DFT results

| Compound | Symmetry | System | Method | Remark | Result |
|---|---|---|---|---|---|
| AgInO8Se2 | C2/m | F substituting for O (site 2 of 3), site fraction 1/32 | DFT (PBEsol) | - | total spin magnetic moment of the cell 0.997 Bohr magnetons; highest spin moment of any atom 0.318 Bohr magnetons |
| NaCN4H3O | Pmma | - | GW (G0W0@r2SCAN) | - | calculated bandgap 8.3 eV |
| Hf4N5 | I4/m | C substituting for N (4-fold site), site fraction 1/20 | PET-OMat-S (machine-learned potential) | - | ΔE_sub 2.5 eV |
| Hf2S10SnTi2 | C2/m | - | HSE06+D3(BJ) | - | calculated bandgap 1.2 eV |
| MoS3SeW | Pmc2_1 | - | r2SCAN+D3(BJ) | - | formation energy per atom -0.9 eV/atom |
| AuLa3Zn2 | P4/mmm | (1 1 0) face, 10.5 Å thick | rMS-RPBEl | - | calculated bandgap 0.0 eV |
| anatase TiO2 | I41/amd | Au substituting for Ti, 1 in 10 | DFT (PBEsol) | - | ΔE_sub 11.1 eV |
| AlS | C2/m | - | rev-vdW-DF2 | - | me* 1.02 m₀ |
| Ag2Ca3 | P4/mbm | - | PET-OMat-S (machine-learned potential) | without LO-TO splitting | highest phonon wavenumber at q = 0 (without LO–TO splitting) 174 cm-1 |
| Mo2NbV5 | I4/mmm | neutral vanadium vacancy (next to 8 V), 32-atom cell, μi = μi(pure element) | DFT (PBEsol) | - | formation energy 3.1 eV |
| AuGeZn | F-43m | (1 1 0) face, 8.6 Å thick | r2SCAN+SOC | - | electron work function 4.6 eV |
| Fe8RuSi15 | I4mm | - | HLE17 | - | N(E) within ~0.4 eV of EF 0.427 states/eV per atom |
| Ca3In4Mg7 | P-1 | neutral Ca antisite on the Mg site (next to 2 Ca, 3 In and 5 Mg), 28-site supercell | DFT (PBEsol) | - | N(E) within ~0.4 eV of EF 0.502 states/eV per atom |
| VPd3 | Pm-3m | Y substituting for Pd, 1 in 24 | hybrid DFT (HSE06) | doubtful: it includes the strain energy of another functional's geometry | ΔE_sub -2.3 eV |
| Co3Cu3Te8 | R-3m | neutral Cu antisite on the Te site (next to 2 Co and 2 Cu), 28-atom cell, μi = μi(pure element) | MS-B86bl | doubtful: it includes the strain energy of another functional's geometry | formation energy 2.2 eV |
| Ag12InAu3 | Fmm2 | - | MACE-MPA-0 (machine-learned potential) | - | compression modulus 82 GPa |
| Ag3AlO6Sc2 | C2/m | - | HISS | - | calculated bandgap 3.9 eV |
| Ba3NiO4 | R-3c | - | LDA+U | - | highest spin moment of any atom 1.423 Bohr magnetons |
| Pd3Rh2 | - | (0001) thin film, roughly 11 Å in thickness, a {111} face of the cubic parent, outermost rhodium substituted with copper | DFT (PBEsol) | - | electron work function 4.8 eV |
| Ba3Mg2Zn | P4/mmm | neutral Ba antisite on the Mg site, 24-atom cell, μi = μi(pure element) | DFT (r2SCAN) | - | formation energy 0.5 eV |
| Si4Y3 | Cmcm | - | DFT (r2SCAN) | - | formation energy per atom -0.8 eV/atom |
| Rh3Ti | Pm-3m | Cu substituting for Rh, Cu doping level: 4.17% | DFT (PBEsol) | - | N(E) within ~0.4 eV of EF 0.865 states/eV per atom |
| GeMo4Si2V | I4/mcm | (1 0 1) face, 6.5 Å thick | DFT (r2SCAN) | - | electron work function 4.3 eV |
| Al9SrY2 | R-3m | neutral Sr vacancy, 48-atom cell, μi = μi(pure element) | MS-PBEl | doubtful: it includes the strain energy of another functional's geometry | formation energy 1.6 eV |
| Fe5Rh3 | Im-3m | - | WC | - | N(E) within ~0.4 eV of EF 0.869 states/eV per atom; spin polarization near the Fermi level -44.29 %; highest spin moment of any atom 3.013 Bohr magnetons |
| Al4As2CdP2S | Pm | - | DFT (r2SCAN) | - | absorption edge at α = 10 μm⁻¹ 3.412 eV; reflectance R at λ = 589 nm 24.95 %; n(589 nm) 2.996; Im(ñ) at 589 nm 0.001; n(193 nm) 1.689; Im(ñ) at 193 nm 2.561 |
| Al3Co2Pd | P4/mmm | (1 1 0) face, 5.9 Å thick | HSE12s | - | calculated bandgap 0.0 eV |
| CdHg4SeTe4 | Imm2 | - | PET-OMAD-S+D3(BJ) (machine-learned potential) | - | formation energy per atom -0.1 eV/atom |
| GaNi5Se2 | I4/mmm | two-dimensional (2D) nanosheet, 1-layer | hybrid DFT (HSE06) | doubtful: it includes the strain energy of another functional's geometry | formation energy per atom -0.4 eV/atom |
| BaCoF6 | R-3m | (11-20) surface, 10.9 Å film | hybrid DFT (HSE06) | doubtful: the cell isn't fully relaxed | E_vac − E_VBM 10.3 eV |
| Bi2Te | P-3m1 | Sn substituting for Bi (site 2 of 3), site fraction 1/24 | HSE06+D3(BJ) | doubtful: it includes the strain energy of another functional's geometry | ΔE_sub -0.3 eV |
| MgS | Pmmn | neutral Mg vacancy (site 2 of 2), 72-atom cell | DFT (r2SCAN) | - | mean outward relaxation of the nearest neighbours around the defect 0.127 Å; displacement d_max of the most displaced host atom 0.299 Å |